Fe<sub>12</sub>SiB<sub>5</sub> (Immm); r2SCAN meta-GGA; calculated density: 7.18 g/cm^3; E<sub>compound</sub> − E<sub>competing</sub> phases: 102 meV atom⁻¹; crystal binding energy relative to isolated atoms: 5.24 eV/atom; density of states at the Fermi level: 0.60 per eV per atom
wurtzite GaAs (P63mc); DD-r2SCANH with spin-orbit coupling; lowest direct band-to-band transition energy minus band gap in DD-r2SCANH: 0.00 eV
Rh<sub>8</sub>CrK<sub>7</sub>Rb<sub>16</sub>Cl<sub>48</sub> (P1); HSEsol; formation enthalpy: -1.64 eV/atom
InGaAl2O6 (C2/c); r2SCAN meta-GGA; minimum anti-site pair energy: 0.35 eV
AlTi<sub>6</sub>Sb(201) slab (Pm-3); r2SCAN meta-GGA; E<sub>vac</sub> − E<sub>F</sub>: 3.95 eV
K2CeMnO4 (P2/m); r2SCAN+U; largest atomic magnetic moment: 4.29 Bohr magnetons; net magnetization: 0.00 T; energy advantage of parallel spin alignment over the best alternative arrangement: -1 meV per magnetic atom
MoHo<sub>2</sub>C<sub>2</sub> (P4<sub>2</sub>/mnm); r2SCAN meta-GGA (remark: 4f moments left out); net spin moment: 0.00 μ_B/atom
Sm(IO3)3 (P21/c); r2SCAN meta-GGA; cell volume per atom: 15.8 Å³/atom
TlPd<sub>5</sub>P (P4/mmm); r2SCAN meta-GGA; net spin moment: 0.00 μ_B/atom
ZrMgN<sub>2</sub> (I4<sub>1</sub>/amd); HSE06+D3; net spin moment: 0.00 μ_B/atom
Zn<sub>4</sub>CuPd<sub>3</sub> (P4/mmm); r2SCAN meta-GGA; shear modulus: 44 GPa; modulus of elasticity: 120 GPa
GeCN<sub>3</sub>H<sub>6</sub>I<sub>3</sub> (P2<sub>1</sub>/c); r2SCAN+rVV10; net spin moment: 0.00 μ_B/atom
ThHg3 (P63/mmc), (10-10) surface; RPBE; RPBE ΔE<sub>ads</sub>(*H): 0.13 eV
Ti<sub>7</sub>Zn<sub>16</sub>PbO<sub>32</sub> (C2/m), start: r²SCAN; GW (G0W0 from r2SCAN); calculated electronic band gap: 3.68 eV
MnAg<sub>24</sub>P<sub>24</sub>S<sub>23</sub> (P1); r2SCAN meta-GGA; calculated density: 4.58 g/cm^3; E<sub>compound</sub> − E<sub>competing</sub> phases: 79 meV atom⁻¹; crystal binding energy relative to isolated atoms: 3.21 eV/atom
tetragonal β-bismuth oxide; HSEsol; net spin moment: 0.00 μ_B/atom